Calculated properties

Cd2AsCl (space group R3m) | GGA-PBEsol | lattice parameter a 4.416 Å | length of lattice vector c 20.46 Å | theoretical density 4.834 g cm⁻³ | mean NN distance 2.601 Å | smallest first-neighbour distance of chlorine 2.771 Å | d_max from Cl to its first coordination shell 2.968 Å
TmNi2As2 (space group P3221) | GGA-PBE | lattice parameter a 6.623 Å | length of lattice vector c 6.961 Å
HfWO5 (space group Pm) | r²SCAN | lattice parameter a 3.882 Å | b 3.780 Å | length of lattice vector c 6.530 Å | theoretical density 7.740 g cm⁻³ | mean NN distance 1.887 Å | ∠(a, c) of the conventional cell 97.94 °
CdHg2Zn2Te5 (space group Imm2), +2.25% uniaxial strain along [100] | GGA-PBEsol | lattice parameter a 4.570 Å | b 4.474 Å | length of lattice vector c 31.24 Å | theoretical density 6.667 g cm⁻³ | mean NN distance 2.730 Å | smallest first-neighbour distance of zinc 2.655 Å
Bi2Te2Se, 2D slab | GGA-PBEsol | lattice parameter a 4.262 Å | mean NN distance 3.037 Å | out-of-plane distance between the outermost atoms 7.207 Å | smallest first-neighbour distance of selenium 3.072 Å | d_max from Se to its first coordination shell 3.072 Å
ordered PtPdGe0.5Si1.5 (space group Pm), -3% biaxial strain in the (001) plane | DFT-LDA | lattice parameter a 5.399 Å | b 3.452 Å | length of lattice vector c 6.181 Å | theoretical density 10.95 g cm⁻³ | mean NN distance 2.402 Å | smallest first-neighbour distance of germanium 2.475 Å
TaNbO5 (space group C2/m) | GGA-PBE | lattice parameter a 13.71 Å | b 7.771 Å | length of lattice vector c 3.861 Å | theoretical density 5.954 g cm⁻³ | mean NN distance 1.942 Å | ∠(a, c) of the conventional cell 106.2 °
1T-CrS2, -2.4% uniaxial strain along [1-100] | rev-vdW-DF2 | lattice parameter a 3.254 Å | length of lattice vector c 5.339 Å | theoretical density 3.878 g cm⁻³ | mean NN distance 2.323 Å | smallest first-neighbour distance of chromium 2.323 Å | d_max from Cr to its first coordination shell 2.338 Å